Calculated properties

| crystal | space group | system | theory | remark | result | observed |
|---|---|---|---|---|---|---|
| Y2GaN3 | I4/mmm | - | WC | - | Debye temperature from elastic constants 584.6 K | - |
| Ca2ZrSnO6 | P4/mmm | at 7.5 GPa | DFT (PBE) | - | unit-cell edge length a 4.043 Å; lattice constant c 8.024 Å; density 4.888 g cm⁻³; mean nearest-neighbour distance 2.170 Å; minimum first-shell coordination distance d_min of Sn 1.983 Å; longest Sn–neighbour distance in the first coordination sphere 2.021 Å | - |
| Rh3Al4 | #139 | - | DFT (PBE) | - | E_f -0.8 eV atom⁻¹ | - |
| ordered In0.4Ga0.2Al0.4N | #8 | - | DFT (PBE) | - | average volume per atom 13 Å³/atom | - |
| ordered GeS0.5Se1.5 | #5 | - | DFT (PBE) | - | Hill shear modulus 11.03 GPa; polycrystalline Young's modulus (Hill) 26.86 GPa; polycrystalline Poisson's ratio ν (Hill average) 0.217; polycrystalline longitudinal elastic wave velocity vl 2.763 km s⁻¹; polycrystalline transverse sound velocity 1.660 km s⁻¹ | - |
| P2O3 | Fd-3m | - | rev-vdW-DF2 | - | frequency of the lowest Γ-point optical mode (negative values denote imaginary frequencies) 93.91 cm⁻¹ | - |
| SrVP2 | #64 | - | DFT (PBEsol) | - | E_f -0.7 eV atom⁻¹ | - |
| PtNiGeSi | #31 | - | LAK | - | electronic density of states near the Fermi level (within about 0.2 eV) 0.240 states/eV per atom | - |
| TiMo7 | #12 | uniaxial strain ∥ [001]: -3%, transverse dimensions constant | DFT (r2SCAN) | - | computed band gap 0.0 eV | - |
| Ta5TiN3 | #8 | - | MACE-MPA-0 (machine-learned potential) | - | E_f -1.0 eV atom⁻¹ | - |
| ordered Ga0.25Al0.75As | #8 | Cm ordered phase, 42% dissimilar pairs | DFT (PBE) | - | computed band gap 1.5 eV | Ga0.25Al0.75As (alloy, F-43m): band gap 2.0 eV (300 K, indirect, Schottky barrier photoresponse) |
| ordered GaTe0.25Se0.5S0.25 | #156 | - | PBE+D3(BJ) | - | average volume per atom 25 Å³/atom | - |
| Mo6BC3 | #38 | - | r²SCAN+SOC | doubtful: it includes the strain energy of another functional's geometry | E_f 0.1 eV atom⁻¹ | - |
| Li2PdCd | #225 | - | DFT-LDA | - | density 6.957 g cm⁻³; mean nearest-neighbour distance 2.623 Å; unit-cell edge length a 6.057 Å; mean Cd-site bond distance (CN = 8) 2.623 Å | - |
| TeSnO4 | #65 | - | PBE0@PBE | - | computed minimum direct energy gap 3.441 eV | - |
| ordered Sc2Te1.5Se1.5 | - | two-dimensional structure | DFT (PBE) | - | E_f -1.4 eV atom⁻¹ | - |
| Mn2YNbO6 | #9 | - | DFT (PBE) | - | total magnetic moment per atom 1.0 μB/atom | - |
| Ga2Al2B3As7 | #119 | - | PET-MAD-S 1.6 (machine-learned potential) | - | E_f -0.2 eV atom⁻¹ | - |
| Sr2MgB2Se6 | C2/m | - | SevenNet-l3i5 (machine-learned potential) | - | average volume per atom 25 Å³/atom | - |
| SnCdTe2 | #166 | 3 GPa | DFT (PBE) | - | electronic density of states near the Fermi level (within about 0.2 eV) 0.283 states/eV per atom; average vF 7.021 10⁵ m/s | - |
| Mn3O4 | #43 | -0.8% [001] uniaxial strain | DFT (PBEsol) | - | computed minimum direct energy gap 0.713 eV | - |
| Au3Bi3In2Sn | P3m1 | +1% biaxial strain in the (0001) plane | DFT (PBE) | - | unit-cell edge length a 4.874 Å; lattice constant c 12.10 Å; density 10.45 g cm⁻³; mean nearest-neighbour distance 2.937 Å; minimum first-shell coordination distance d_min of Au 2.823 Å; longest Au–neighbour distance in the first coordination sphere 3.207 Å | - |
| LaFeO3 | #62 | - | DFT (PBEsol) | - | unit-cell edge length a 5.387 Å; b lattice parameter 7.624 Å; lattice constant c 5.447 Å; density 7.208 g cm⁻³; mean nearest-neighbour distance 2.031 Å; minimum first-shell coordination distance d_min of Fe 1.931 Å | a = 3.92 Å (perovskite, on the paper's own axes), density 6.63 g/cm³ (orthorhombic) |
| A15 V3Ge | #223 | uniaxial strain ∥ [111]: +3%, transverse dimensions constant | DFT (r2SCAN) | - | mean nearest-neighbour distance 2.464 Å; minimum first-shell coordination distance d_min of V 2.394 Å; longest V–neighbour distance in the first coordination sphere 2.996 Å | - |